{"formula": "Ti5Ru6In", "sg": "Immm, no. 71", "xc": "DFT (r2SCAN)", "3d-projected local density of states at the Fermi level per eV per titanium atom": 0.20, "4d-projected local density of states at the Fermi level per eV per ruthenium atom": 0.15, "5s-projected local density of states at the Fermi level per eV per indium atom": 0.039, "5p-projected local density of states at the Fermi level per eV per indium atom": 0.26}